First-principles data

GaPd2Sb (100) [Pmn21, no. 31], film 3.7 angstroms in thickness | DFT (PBEsol) | electron work function: 4.47 eV
SnInAg6 [Pmm2, no. 25], neutral silver vacancy (V_Ag) (site 4 of 4), pure-element reservoirs, 32-atom supercell | DFT (PBE) | formation energy E_f: 0.57 eV
AlIn2As2Sb [P3m1, no. 156] | DFT-LDA | GH: 26.95 GPa | aggregate Young's modulus Y (VRH): 69.86 GPa | single-crystal elastic constant C11: 96.15 GPa | single-crystal elastic constant C12: 40.12 GPa | single-crystal elastic constant C13: 32.79 GPa
α-SnO [P4/nmm, no. 129], 2D sheet, thickness of 4 layers | DFT-LDA | ionization potential (IP): 4.33 eV [experimental value: SnO (P4/nmm): ionisation energy = 4.65 eV (film, p-type, measured in air, photoelectron spectroscopy in air)]